DFT results

rutile germania [P42/mnm], Ir_Ge defect, charge 0, spin 1/2, about D2h symmetry, nucleus: Ge with 6 O at 1.86 to 1.92 Å, 2.92 Å from the atom with the most spin, mean of 2 alike | PBEsol on HSE06 geometries | e²qQ/h of ⁷³Ge -20.5 MHz | site spin magnetisation (Voronoi-cell integration) -0.001 electrons
α-aluminum oxide, (Ge_Al–Zr_Al) defect complex, charge -1, spin 1/2, about C3 symmetry, nucleus: Ge with 3 O at 2.00 to 2.01 Å, part of the defect and with the most spin | PBEsol on HSE06 geometries | e²qQ/h of ⁷³Ge 113 MHz | site spin magnetisation (Voronoi-cell integration) 0.381 electrons
A-type lanthana, (Ge_La–O_i) defect complex, charge +2, spin 1/2, about C1 symmetry, nucleus: Ge with 4 O at 1.76 to 1.81 Å, part of the defect, 2.79 Å from the atom with the most spin | HSE06 | e²qQ/h of ⁷³Ge -38.4 MHz | η_Q 0.05 | site spin magnetisation (Voronoi-cell integration) -0.001 electrons | spin-up minus spin-down s occupation in the atom's PAW sphere -0.001 electrons | spin-up minus spin-down p occupation in the atom's PAW sphere -0.001 electrons
cubic Y2O3 [Ia-3], Ge on Y's site next to Zr on Y's site, charge +1, spin 1/2, on the Y site with 6 O at a mean 2.28 Å and the Y site with 6 O at a mean 2.28 Å, about C1 symmetry, nucleus: Ge with 3 O at 1.84 to 1.90 Å, part of the defect and with the most spin | r²SCAN on HSE06 geometries (remark: this charge is never the stable one) | e²qQ/h of ⁷³Ge -17.8 MHz | site spin magnetisation (Voronoi-cell integration) 0.469 electrons
wurtzite AlN [P63mc], Ge on Al's site next to Ge on Al's site, charge +1, spin 1/2, about Cs symmetry, nucleus: Ge with 4 N at 1.82 to 1.89 Å, part of the defect, 3.22 Å from the atom with the most spin | PBEsol on HSE06 geometries (remark: this charge is never the stable one) | e²qQ/h of ⁷³Ge -8.16 MHz | site spin magnetisation (Voronoi-cell integration) 0.019 electrons
baddeleyite (zirconium dioxide), (Ge_Zr–Sc_Zr) defect complex, charge 0, spin 1/2, about C1 symmetry, nucleus: Ge with 6 O at 1.86 to 2.02 Å, part of the defect, 1.86 Å from the atom with the most spin | DD-PBE0 on HSE06 geometries (remark: a lower, rearranged state exists) | e²qQ/h of ⁷³Ge 6.54 MHz | site spin magnetisation (Voronoi-cell integration) -0.006 electrons